Crystal; Space group; Functional; Computed bandgap energy [eV]
Cu2CdGeSeS3; P1; B3PW91; 1.7